Computed values

crystal, symmetry, theory, net spin moment [μB/atom]
P₂O₂I₅Cl, P1, optB86b-vdW, 0.00